DFT results

Calculations on the (116) face of AlRe4Ta3 (#139) with DFT-PBEsol yield a specific surface energy of 3.35 J/m^2.
With DFT (r2SCAN), we obtain for the (01-12) face of V4Ba7O17 (#166) (remark: may be polar) a specific surface energy of 1.04 J/m^2.
Calculations on the (0001) face of thallium tungstate (#164) with r2SCAN+rVV10 yield a specific surface energy of 0.20 J/m^2.
Calculations on the (10-1) face of Na3Ge3TaSi2O14 (#1) with DFT (r2SCAN) yield a specific surface energy of 1.03 J/m^2.
With DFT (r2SCAN), we obtain for the (02-21) face of Sc2BiSbO6 (#146) a specific surface energy of 0.98 J/m^2.
Calculations on the (010) face of phosphorus trioxide (#11) with r2SCAN+rVV10 yield a specific surface energy of 0.10 J/m^2.
With r2SCAN+rVV10, we obtain for the (010) face of ordered In0.3Al0.7Sb (#8) a specific surface energy of 0.60 J/m^2.
Calculations on the (100) face of FeMn2N3 (#15) with DFT (r2SCAN) yield a specific surface energy of 1.22 J/m^2.
Calculations on the (02-21) surface of InTa4Se8 (R3m) with DFT (r2SCAN) (remark: may be polar) yield a specific surface energy of 0.54 J/m^2.
With r2SCAN+U, we obtain for the (1-10) face of Tl2Ba5Mn5S12O48 (#1) (remark: perhaps lowered by a distortion) a specific surface energy of 0.53 J/m^2.
With DFT (r2SCAN), we obtain for the (101) face of Pd10Ni8Ti4ScLu (#99) (no spin) a specific surface energy of 2.15 J/m^2.
Calculations on the (114) face of HgAu7 (#139) with DFT (r2SCAN) yield a specific surface energy of 0.77 J/m^2.
With DFT (r2SCAN), we obtain for the (101) face of silicon diselenide (#122) a specific surface energy of 0.09 J/m^2.
With r2SCAN+rVV10, we obtain for the (001) surface of NaBi3O3SICl (P21/m) a specific surface energy of 0.15 J/m^2.
Calculations on the (301) face of Pt4W (#87) with DFT (r2SCAN) yield a specific surface energy of 2.25 J/m^2.
With r2SCAN+rVV10, we obtain for the (100) face of FeW4N70Br (#1) (remark: perhaps lowered by a distortion) a specific surface energy of 0.35 J/m^2.
Calculations on the (111) surface of Zn3Ga10GeAs14 (C2) with DFT (r2SCAN) yield a specific surface energy of 0.76 J/m^2.
With DFT (r2SCAN), we obtain for the (10-11) face of Pd6Y2B (#166) a specific surface energy of 1.26 J/m^2.
With DFT (r2SCAN), we obtain for the (01-11) face of CuPt4B2 (#164) a specific surface energy of 1.18 J/m^2.
With DFT-PBEsol, we obtain for the (100) face of Sn5Al3Ir8Ta8Li3 (#25) (remark: may be polar) a specific surface energy of 2.40 J/m^2.
With DFT (r2SCAN), we obtain for the (100) face of BiFeV (#216) a specific surface energy of 1.00 J/m^2.
With DFT (r2SCAN), we obtain for the (20-1) face of Sn3Al2Ir3Ru3Ta5Li2 (#5) (remark: may be polar) a specific surface energy of 2.33 J/m^2.
With r2SCAN+U, we obtain for the (001) face of AlFeK2O4 (#20) a specific surface energy of 1.19 J/m^2.
With DFT (r2SCAN), we obtain for the (320) face of ordered Mg0.5Cd0.5S (#33) a specific surface energy of 0.54 J/m^2.